Computed values

1. Si-I, As interstitial (As_i): HSE06 transition level ε(+/0) measured from the VBM 0.48 eV, transition level ε(+/0) measured down from the CBM 0.67 eV, transition level ε(0/−) measured from the VBM 0.87 eV, transition level ε(0/−) measured down from the CBM 0.28 eV
2. Bi4V2O11 (space group No. 2), vanadium on the Bi site, Wyckoff 2i, at 0.26 0.09 0.35 in direct coordinates: DD-RSH-CAM (remark: further charges may be stable) transition level ε(+/0) measured from the VBM 2.57 eV, transition level ε(+/0) measured down from the CBM 1.48 eV
3. LiInMo3O8 (space group P3m1), O vacancy, site 3d at 0.16 0.84 0.78: DD-RSH-CAM transition level ε(−/2−) measured from the VBM 2.46 eV, transition level ε(−/2−) measured down from the CBM 0.68 eV
4. Ge2SeS (space group No. 26), F dopant on a Se site (F_Se): HSE06 transition level ε(+/−) measured from the VBM 1.10 eV, transition level ε(+/−) measured down from the CBM 0.46 eV